monoclinic yttrium(III) oxide by r2SCAN meta-GGA → Frohlich coupling (hole) 4.9, Frohlich coupling (electron) 3.2